r2SCAN on HSE06 geometries gives As on N's site next to P on N's site in wurtzite GaN (P63mc) (charge +1, spin 1/2, about C1 symmetry, nucleus: As with 4 Ga at 2.29 to 2.35 Å, part of the defect and with the most spin) (remark: the isotropic part lacks core polarization; in a test radical the isotropic part was over 25% off the all-electron value) an A_iso(⁷⁵As) of 124 MHz and a ⁷⁵As anisotropic hyperfine constant b (A∥ = a + 2b) of 122 MHz. PBEsol on HSE06 geometries predicts that the Ga_{As}-As_{Ga} associate in GaAs (gallium arsenide) (charge +1, spin 1/2, about Cs symmetry, nucleus: As with 4 Ga at 2.44 to 2.48 Å, 3.98 Å from the atom with the most spin, mean of 2 alike) (remark: probably depends on the cell's size; sensitive to the k-mesh; the isotropic part lacks core polarization; in a test radical the isotropic part was over 25% off the all-electron value) has an A_iso(⁷⁵As) of 34.4 MHz and a ⁷⁵As anisotropic hyperfine constant b (A∥ = a + 2b) of 23.2 MHz. r2SCAN on HSE06 geometries gives As on Si's site next to Mg on Si's site in 4H-SiC (P63mc) (4H polytype, charge +1, spin 1, on the hexagonal site of Si and the quasi-cubic site of Si, about Cs symmetry, nucleus: As with 4 C at 1.87 to 1.94 Å, part of the defect, 5.0 Å from the atom with the most spin) (remark: the isotropic part lacks core polarization; in a test radical the isotropic part was over 25% off the all-electron value) an A_iso(⁷⁵As) of 0.28 MHz and a ⁷⁵As anisotropic hyperfine constant b (A∥ = a + 2b) of 0.62 MHz.